Computed values

| compound | symmetry | method | result |
|---|---|---|---|
| Sc5HfCu6 intermetallic | Cmmm, no. 65 | DFT-r2SCAN | resistivity times mean free path along worst axis 15.2 ×10⁻¹⁶ Ω m² |
| La2Zn5Ge3 (lanthanum zinc germanide) | Ibam, no. 72 | DFT-r2SCAN | field gradient Vzz (La) 4.23 ×10²¹ V/m²; field gradient's asymmetry (La) 0.13; quadrupole coupling size (La) 21.1 MHz; highest NQR line (La) 4.51 MHz |
| BaAg2HfSe4 (barium silver hafnium selenide) | I222, no. 23 | r²SCAN+rVV10 | electron mass (along a) 0.58 m_e; electron mass (along c) 0.68 m_e; electron mass (along b) 0.87 m_e |
| SrMg30NiO32 | P4/mmm | r²SCAN+U | mean Bader charge (Sr) 1.46 e; mean Bader charge (Mg) 1.74 e; mean Bader charge (Ni) 1.24 e; mean Bader charge (O) -1.72 e |
| KFeNbSe3 (potassium iron niobium selenide) | P21/m, no. 11 | DFT-r2SCAN | distance to the next valence band of its spin 0.25 eV |
| Rb2SnBr2Cl2 | I4/mmm, no. 139 | r²SCAN+rVV10 | electrons per atom (filled shells, Rb 4p) 6.0; band centre from the valence band top (filled shells, Rb 4p) -11.64 eV; electrons per atom (filled shells, Sn 5s) 1.9; band centre from the valence band top (filled shells, Sn 5s) -5.76 eV; electrons per atom (filled shells, Sn 5p) 1.5; electrons per atom (filled shells, Br 4p) 5.6 |
| La2AuAs (lanthanum gold arsenide) | Cmcm, no. 63 | r²SCAN+rVV10 | shear modulus 24.5 GPa; Young's modulus 65.6 GPa; Poisson ratio 0.34; density 7.99 g/cm³; hydrostatic bulk modulus 66.0 GPa; universal anisotropy index 2.1 |
| BaAl2 intermetallic | C2/m, no. 12 | DFT-r2SCAN | volume 29.1 Å³/atom |
| ZrCoRuSi2 (zirconium cobalt ruthenium silicide) | I-4m2, no. 119 | DFT-r2SCAN | electrons per atom (filled shells, Zr 4d) 2.9; band centre from the Fermi level (filled shells, Zr 4d) -2.60 eV; electrons per atom (filled shells, Co 3d) 8.0; band centre from the Fermi level (filled shells, Co 3d) -1.84 eV; electrons per atom (filled shells, Ru 4d) 7.6; band centre from the Fermi level (filled shells, Ru 4d) -3.03 eV |
| Gd3Al4CmO12 | Pm | DFT-r2SCAN | calculated band gap 3.91 eV |
| Tl2YPuS4 (thallium yttrium plutonium sulfide) | P2/m, no. 10 | r²SCAN+rVV10 | electron effective mass 7.90 m_e |
| Ca2RhPd3Ge4 (calcium rhodium palladium germanide) | P-4m2, no. 115 | DFT-r2SCAN | plasma frequency 4.51 eV; rms Fermi velocity 5.89 ×10⁵ m/s; resistivity times mean free path 15.2 ×10⁻¹⁶ Ω m²; lowest plasma frequency 2.16 eV; highest plasma frequency 5.31 eV; resistivity times mean free path along best axis 10.9 ×10⁻¹⁶ Ω m² |
| copper selenite | P21/c, no. 14 | DFT-HSE06 | calculated least direct gap 3.68 eV |
| Y4CuZn2Ga | R-3m | DFT-r2SCAN | electrons per atom (filled shells, Y 4d) 2.3; band centre from the Fermi level (filled shells, Y 4d) -1.89 eV; electrons per atom (filled shells, Cu 3d) 9.7; band centre from the Fermi level (filled shells, Cu 3d) -3.05 eV; electrons per atom (filled shells, Zn 3d) 9.9; band centre from the Fermi level (filled shells, Zn 3d) -7.31 eV |
| BaMnF5 (barium manganese fluoride) | P212121, no. 19 | r²SCAN+U | electron effective mass 46.00 m_e |
| RbPt4O8 (rubidium platinum oxide) | R-3m, no. 166 | DFT-r2SCAN | mean Bader charge (Rb) 0.92 e; mean Bader charge (Pt) 1.49 e; mean Bader charge (O) -0.86 e |